Relaxed structures from a DFT study of Co on Ta's site in TaC (Fm-3m)

They can include metastable forms and reference structures, such as a clean host or a free molecule. Learned potentials proposed many of the starting structures, and made any amorphous part.

A periodic cell (C64CoTa63, net moment 2.4 μB), relaxed in PBEsol:
128
Lattice="0 8.8778 8.8778 8.8778 0 8.8778 8.8778 8.8778 0" pbc="T T T"
Co 0.192 0.196 0.194
Ta 2.188 0 2.19
C 2.214 2.217 2.215
Ta 4.434 2.219 2.217
C 4.435 4.439 2.216
C 6.655 6.658 2.216
C 8.868 8.872 2.227
Ta 2.215 2.219 4.435
C 4.435 2.218 4.437
C 2.214 4.439 4.437
Ta 4.437 4.44 4.438
C 6.657 4.439 4.437
Ta 8.873 4.445 4.443
C 4.435 6.66 4.437
Ta 6.658 6.662 4.436
C 8.875 6.661 4.429
Ta 11.091 6.66 4.435
Ta 4.441 8.877 4.443
C 6.657 8.878 4.429
C 11.094 8.879 4.428
Ta 13.326 8.877 4.45
C 8.875 11.097 4.428
Ta 8.869 8.873 4.469
C 6.655 2.218 6.656
C 4.436 4.439 6.658
Ta 6.658 4.438 6.66
C 8.875 4.431 6.659
Ta 11.091 4.437 6.658
C 2.214 6.658 6.656
Ta 4.435 6.662 6.66
C 6.654 6.658 6.656
Ta 8.876 6.659 6.657
C 11.094 6.657 6.655
Ta 13.309 6.661 6.659
C 4.427 8.878 6.659
Ta 6.656 8.88 6.657
C 8.877 8.88 6.66
Ta 11.098 8.88 6.656
C 13.317 8.878 6.663
Ta 15.558 8.877 6.681
C 6.654 11.098 6.655
Ta 8.876 11.102 6.657
C 11.094 11.098 6.656
Ta 13.311 11.095 6.657
Ta 6.657 13.313 6.659
C 8.874 13.321 6.663
Ta 11.091 13.314 6.657
C 8.868 2.228 8.87
Ta 11.066 2.192 8.876
Ta 4.441 4.445 8.875
C 6.658 4.431 8.876
C 11.094 4.43 8.877
Ta 8.869 4.471 8.871
Ta 13.326 4.452 8.875
C 4.427 6.661 8.876
Ta 6.656 6.66 8.877
C 8.877 6.662 8.878
Ta 11.098 6.659 8.878
C 13.317 6.665 8.876
Ta 15.558 6.683 8.875
C 2.225 8.872 8.87
Ta 4.467 8.873 8.871
C 6.659 8.88 8.878
Ta 8.865 8.869 8.867
C 11.08 8.88 8.878
Ta 13.283 8.873 8.871
C 15.562 8.874 8.872
C 4.426 11.097 8.877
Ta 6.655 11.101 8.878
C 8.876 11.083 8.878
Ta 11.099 11.103 8.878
C 13.32 11.093 8.876
Ta 15.549 11.064 8.875
C 6.661 13.321 8.876
Ta 8.869 13.286 8.871
C 11.089 13.323 8.876
C 8.87 15.565 8.872
Ta 11.061 15.553 8.875
Ta 8.875 2.192 11.068
Ta 6.656 4.437 11.092
C 8.875 4.43 11.095
Ta 11.093 4.437 11.095
Ta 4.433 6.66 11.092
C 6.654 6.657 11.096
Ta 8.876 6.659 11.099
C 11.094 6.658 11.096
Ta 13.31 6.659 11.093
C 4.426 8.879 11.095
Ta 6.655 8.88 11.099
C 8.876 8.88 11.081
Ta 11.099 8.881 11.1
C 13.32 8.878 11.091
Ta 15.549 8.877 11.062
C 6.654 11.098 11.096
Ta 8.877 11.102 11.1
C 11.093 11.097 11.095
Ta 13.31 11.097 11.095
C 15.534 11.094 11.092
Ta 6.655 13.314 11.093
C 8.875 13.323 11.091
Ta 11.094 13.314 11.095
C 13.313 13.317 11.093
C 11.091 15.538 11.092
Ta 8.874 15.553 11.062
Ta 6.657 6.661 13.311
C 8.874 6.665 13.319
Ta 11.091 6.659 13.312
C 6.661 8.878 13.319
Ta 8.869 8.873 13.284
C 11.089 8.878 13.322
Ta 6.655 11.095 13.312
C 8.875 11.093 13.321
Ta 11.094 11.097 13.312
C 13.313 11.095 13.315
Ta 15.534 11.094 13.313
C 11.092 13.317 13.315
Ta 13.314 13.318 13.316
C 15.534 13.317 13.315
Ta 17.751 13.33 13.327
C 13.313 15.538 13.315
C 11.09 11.094 15.536
Ta 13.311 11.094 15.535
C 13.313 13.317 15.536
C 15.531 15.535 15.533
C 8.87 8.874 15.563
Ta 11.06 8.877 15.551
Ta 8.874 11.064 15.551
Ta 17.751 15.561 15.559

A periodic cell (C64CoTa63, net moment 1.8 μB), relaxed in PBEsol:
128
Lattice="0 8.8778 8.8778 8.8778 0 8.8778 8.8778 8.8778 0" pbc="T T T"
Ta 4.448 4.448 -0.002
Co 0.177 0.177 0.177
C 2.215 2.215 2.215
C 4.438 4.438 2.218
C 6.659 6.659 2.216
C 8.873 8.873 2.229
Ta 4.448 -0.002 4.448
C 4.438 2.218 4.438
Ta -0.002 4.448 4.448
C 2.218 4.438 4.438
Ta 4.44 4.44 4.44
C 6.659 4.439 4.439
Ta 8.876 4.44 4.44
C 4.439 6.659 4.439
Ta 6.661 6.661 4.437
C 8.878 6.66 4.431
Ta 11.094 6.661 4.437
Ta 4.44 8.876 4.44
C 6.66 8.878 4.431
C 11.097 8.878 4.428
Ta 6.661 11.094 4.437
C 8.878 11.097 4.428
Ta 11.095 11.095 4.439
Ta 8.875 8.875 4.477
C 6.659 2.216 6.659
C 4.439 4.439 6.659
Ta 6.661 4.437 6.661
C 8.878 4.431 6.66
Ta 11.094 4.437 6.661
C 2.216 6.659 6.659
Ta 4.437 6.661 6.661
C 6.656 6.656 6.656
Ta 8.878 6.658 6.658
C 11.099 6.656 6.656
Ta 13.315 6.66 6.66
C 4.431 8.878 6.66
Ta 6.658 8.878 6.658
C 8.879 8.879 6.661
Ta 11.102 8.878 6.658
C 13.32 8.877 6.663
Ta 4.437 11.094 6.661
C 6.656 11.099 6.656
Ta 8.878 11.102 6.658
C 11.098 11.098 6.657
Ta 13.316 11.095 6.66
Ta 6.66 13.315 6.66
C 8.877 13.32 6.663
Ta 11.095 13.316 6.66
C 8.873 2.229 8.873
Ta 4.44 4.44 8.876
C 6.66 4.431 8.878
C 11.097 4.428 8.878
Ta 8.875 4.477 8.875
C 4.431 6.66 8.878
Ta 6.658 6.658 8.878
C 8.879 6.661 8.879
Ta 11.102 6.658 8.878
C 13.32 6.663 8.877
C 2.229 8.873 8.873
Ta 4.477 8.875 8.875
C 6.661 8.879 8.879
Ta 8.872 8.872 8.872
C 11.084 8.879 8.879
Ta 13.274 8.875 8.875
C 15.557 8.874 8.874
C 4.428 11.097 8.878
Ta 6.658 11.102 8.878
C 8.879 11.084 8.879
Ta 11.103 11.103 8.877
C 13.323 11.093 8.878
Ta 15.55 11.066 8.876
C 6.663 13.32 8.877
Ta 8.875 13.274 8.875
C 11.093 13.323 8.878
Ta 11.066 15.55 8.876
C 8.874 15.557 8.874
Ta 6.661 4.437 11.094
C 8.878 4.428 11.097
Ta 11.095 4.439 11.095
Ta 4.437 6.661 11.094
C 6.656 6.656 11.099
Ta 8.878 6.658 11.102
C 11.098 6.657 11.098
Ta 13.316 6.66 11.095
C 4.428 8.878 11.097
Ta 6.658 8.878 11.102
C 8.879 8.879 11.084
Ta 11.103 8.877 11.103
C 13.323 8.878 11.093
Ta 15.55 8.876 11.066
Ta 4.439 11.095 11.095
C 6.657 11.098 11.098
Ta 8.877 11.103 11.103
C 11.097 11.097 11.097
Ta 13.317 11.095 11.095
C 15.539 11.093 11.093
Ta 17.753 11.07 11.07
Ta 6.66 13.316 11.095
C 8.878 13.323 11.093
Ta 11.095 13.317 11.095
C 13.317 13.317 11.096
Ta 8.876 15.55 11.066
C 11.093 15.539 11.093
Ta 11.07 17.753 11.07
Ta 6.66 6.66 13.315
C 8.877 6.663 13.32
Ta 11.095 6.66 13.316
C 6.663 8.877 13.32
Ta 8.875 8.875 13.274
C 11.093 8.878 13.323
Ta 6.66 11.095 13.316
C 8.878 11.093 13.323
Ta 11.095 11.095 13.317
C 13.317 11.096 13.317
C 11.096 13.317 13.317
Ta 13.318 13.318 13.318
C 15.537 13.316 13.316
C 13.316 15.537 13.316
Ta 11.066 8.876 15.55
Ta 8.876 11.066 15.55
C 11.093 11.093 15.539
C 13.316 13.316 15.537
C 15.535 15.535 15.535
C 8.874 8.874 15.557
Ta 17.754 15.558 15.558
Ta 15.558 17.754 15.558
Ta 11.07 11.07 17.753
Ta 15.558 15.558 17.754

A periodic cell (C64CoTa63, net moment 2.3 μB), relaxed in r2SCAN:
128
Lattice="0 8.9235 8.9235 8.9235 0 8.9235 8.9235 8.9235 0" pbc="T T T"
Co 0 0 0
Ta 2.2 2.2 0.001
Ta 4.462 4.462 0.001
Ta 6.724 6.724 0
Ta 2.2 0.001 2.2
Ta 0.001 2.2 2.2
C 2.229 2.229 2.229
C 4.462 4.462 2.23
C 6.696 6.696 2.229
Ta 8.924 6.724 2.2
Ta 6.724 8.924 2.2
C 8.924 8.924 2.253
Ta 4.462 0.001 4.462
C 4.462 2.23 4.462
Ta 0.001 4.462 4.462
C 2.23 4.462 4.462
Ta 4.462 4.462 4.462
C 6.695 4.462 4.462
Ta 8.924 4.462 4.462
C 4.462 6.695 4.462
Ta 6.696 6.696 4.462
C 8.924 6.696 4.454
Ta 11.152 6.696 4.462
Ta 4.462 8.924 4.462
C 6.696 8.924 4.454
Ta 8.924 8.924 4.516
C 11.152 8.924 4.454
Ta 6.696 11.152 4.462
C 8.924 11.152 4.454
Ta 11.152 11.152 4.462
Ta 6.724 0 6.724
C 6.696 2.229 6.696
Ta 8.924 2.2 6.724
C 4.462 4.462 6.695
Ta 6.696 4.462 6.696
C 8.924 4.454 6.696
Ta 11.152 4.462 6.696
Ta 0 6.724 6.724
C 2.229 6.696 6.696
Ta 4.462 6.696 6.696
C 6.692 6.692 6.692
Ta 8.924 6.691 6.691
C 11.156 6.692 6.692
Ta 13.386 6.696 6.696
Ta 2.2 8.924 6.724
C 4.454 8.924 6.696
Ta 6.691 8.924 6.691
C 8.924 8.924 6.707
Ta 11.157 8.924 6.691
C 13.394 8.924 6.696
Ta 4.462 11.152 6.696
C 6.692 11.156 6.692
Ta 8.924 11.157 6.691
C 11.156 11.156 6.692
Ta 13.386 11.152 6.696
Ta 6.696 13.386 6.696
C 8.924 13.394 6.696
Ta 11.152 13.386 6.696
Ta 6.724 2.2 8.924
C 8.924 2.253 8.924
Ta 4.462 4.462 8.924
C 6.696 4.454 8.924
Ta 8.924 4.516 8.924
C 11.152 4.454 8.924
Ta 2.2 6.724 8.924
C 4.454 6.696 8.924
Ta 6.691 6.691 8.924
C 8.924 6.707 8.924
Ta 11.157 6.691 8.924
C 13.394 6.696 8.924
C 2.253 8.924 8.924
Ta 4.516 8.924 8.924
C 6.707 8.924 8.924
Ta 8.924 8.924 8.924
C 11.141 8.924 8.924
Ta 13.332 8.924 8.924
C 15.595 8.924 8.924
C 8.924 11.141 8.924
C 4.454 11.152 8.924
Ta 6.691 11.157 8.924
Ta 11.157 11.157 8.924
C 13.394 11.152 8.924
Ta 8.924 13.332 8.924
C 6.696 13.394 8.924
C 11.152 13.394 8.924
C 8.924 15.595 8.924
C 8.924 8.924 11.141
Ta 6.696 4.462 11.152
C 8.924 4.454 11.152
Ta 11.152 4.462 11.152
Ta 4.462 6.696 11.152
C 6.692 6.692 11.156
Ta 8.924 6.691 11.157
C 11.156 6.692 11.156
Ta 13.386 6.696 11.152
C 4.454 8.924 11.152
Ta 6.691 8.924 11.157
Ta 11.157 8.924 11.157
C 13.394 8.924 11.152
Ta 4.462 11.152 11.152
C 6.692 11.156 11.156
Ta 8.924 11.157 11.157
C 11.156 11.156 11.156
Ta 13.386 11.152 11.152
C 15.619 11.152 11.152
Ta 6.696 13.386 11.152
C 8.924 13.394 11.152
Ta 11.152 13.386 11.152
C 13.386 13.386 11.153
C 11.152 15.619 11.152
Ta 8.924 8.924 13.332
Ta 6.696 6.696 13.386
C 8.924 6.696 13.394
Ta 11.152 6.696 13.386
C 6.696 8.924 13.394
C 11.152 8.924 13.394
Ta 6.696 11.152 13.386
C 8.924 11.152 13.394
Ta 11.152 11.152 13.386
C 13.386 11.153 13.386
C 11.153 13.386 13.386
Ta 13.386 13.386 13.386
C 15.618 13.386 13.386
C 13.386 15.618 13.386
C 8.924 8.924 15.595
C 11.152 11.152 15.619
C 13.386 13.386 15.618
C 15.619 15.619 15.619

A periodic cell (C64CoTa63, net moment 2.1 μB), relaxed in RPBE:
128
Lattice="0 8.9907 8.9907 8.9907 0 8.9907 8.9907 8.9907 0" pbc="T T T"
Ta 2.217 2.217 -0.002
Ta 4.502 4.502 -0.001
Ta 6.769 6.769 -0.001
Co 0.122 0.122 0.122
Ta 2.217 -0.002 2.217
Ta -0.002 2.217 2.217
C 2.243 2.243 2.243
C 4.495 4.495 2.246
C 6.744 6.744 2.245
C 8.987 8.987 2.27
Ta 4.502 -0.001 4.502
C 4.495 2.246 4.495
Ta -0.001 4.502 4.502
C 2.246 4.495 4.495
Ta 4.496 4.496 4.496
C 6.744 4.495 4.495
Ta 8.989 4.497 4.497
C 4.495 6.744 4.495
Ta 6.746 6.746 4.495
C 8.99 6.745 4.487
Ta 11.235 6.746 4.495
Ta 4.497 8.989 4.497
C 6.745 8.99 4.487
Ta 8.988 8.988 4.543
C 11.237 8.99 4.486
Ta 6.746 11.235 4.495
C 8.99 11.237 4.486
Ta 11.235 11.235 4.495
C 6.744 2.245 6.744
C 4.495 4.495 6.744
Ta 6.746 4.495 6.746
C 8.99 4.487 6.745
Ta 11.235 4.495 6.746
C 2.245 6.744 6.744
Ta 4.495 6.746 6.746
C 6.741 6.741 6.741
Ta 8.991 6.742 6.742
C 11.24 6.741 6.741
Ta 13.485 6.746 6.746
C 4.487 8.99 6.745
Ta 6.742 8.991 6.742
Ta 11.242 8.991 6.742
C 13.491 8.99 6.747
Ta 4.495 11.235 6.746
C 6.741 11.24 6.741
Ta 8.991 11.242 6.742
C 11.239 11.239 6.742
Ta 13.485 11.235 6.745
Ta 6.746 13.485 6.746
C 8.99 13.491 6.747
Ta 11.235 13.485 6.745
Ta 6.769 -0.001 6.769
Ta -0.001 6.769 6.769
C 8.992 8.992 6.751
C 8.987 2.27 8.987
Ta 4.497 4.497 8.989
C 6.745 4.487 8.99
Ta 8.988 4.543 8.988
C 11.237 4.486 8.99
C 4.487 6.745 8.99
Ta 6.742 6.742 8.991
Ta 11.242 6.742 8.991
C 13.491 6.747 8.99
C 8.992 6.751 8.992
C 2.27 8.987 8.987
Ta 4.543 8.988 8.988
C 6.751 8.992 8.992
Ta 8.987 8.987 8.987
C 11.224 8.992 8.992
Ta 13.435 8.988 8.988
C 15.736 8.988 8.988
C 4.486 11.237 8.99
Ta 6.742 11.242 8.991
C 8.992 11.224 8.992
Ta 11.244 11.244 8.99
C 13.493 11.235 8.99
Ta 15.753 11.204 8.989
Ta 8.988 13.435 8.988
C 6.747 13.491 8.99
C 11.235 13.493 8.99
C 8.988 15.736 8.988
Ta 11.204 15.753 8.989
Ta 6.746 4.495 11.235
C 8.99 4.486 11.237
Ta 11.235 4.495 11.235
Ta 4.495 6.746 11.235
C 6.741 6.741 11.24
Ta 8.991 6.742 11.242
C 11.239 6.742 11.239
Ta 13.485 6.745 11.235
C 4.486 8.99 11.237
Ta 6.742 8.991 11.242
C 8.992 8.992 11.224
Ta 11.244 8.99 11.244
C 13.493 8.99 11.235
Ta 15.753 8.989 11.204
Ta 4.495 11.235 11.235
C 6.742 11.239 11.239
Ta 8.99 11.244 11.244
C 11.239 11.239 11.239
Ta 13.486 11.236 11.236
C 15.736 11.234 11.234
Ta 6.745 13.485 11.235
C 8.99 13.493 11.235
Ta 11.236 13.486 11.236
C 13.486 13.486 11.237
C 11.234 15.736 11.234
Ta 8.989 15.753 11.204
Ta 8.988 8.988 13.435
Ta 6.746 6.746 13.485
C 8.99 6.747 13.491
Ta 11.235 6.745 13.485
C 6.747 8.99 13.491
C 11.235 8.99 13.493
Ta 6.745 11.235 13.485
C 8.99 11.235 13.493
Ta 11.236 11.236 13.486
C 13.486 11.237 13.486
C 11.237 13.486 13.486
Ta 13.487 13.487 13.487
C 15.734 13.486 13.486
C 13.486 15.734 13.486
C 8.988 8.988 15.736
C 11.234 11.234 15.736
C 13.486 13.486 15.734
C 15.734 15.734 15.734
Ta 11.204 8.989 15.753
Ta 8.989 11.204 15.753
